Calculated properties

When TiSiAs (P4/nmm, No. 129) is calculated with r2SCAN meta-GGA, the reflectivity for light of wavelength 450 nm is 52 %, the reflectivity for light of wavelength 550 nm is 50 %, the reflectivity for light of wavelength 633 nm is 45 % and the reflectivity for light of wavelength 650 nm is 45 %.
We ran r²SCAN+rVV10 on Ba₂AuO₂Br (R3̄m, No. 166) and found that its in-plane (ab) hole effective mass is 5.3 m_e.